According to PET-OMat-S (machine-learned potential), Mo3NbO8 (space group P2/m) has a lowest optical phonon at the zone centre (negative if imaginary) of -553.5 cm⁻¹.
According to DFT-PBEsol, Ta2NbPSe10 (space group Pmm2) has an energy of formation of -0.20 eV per atom.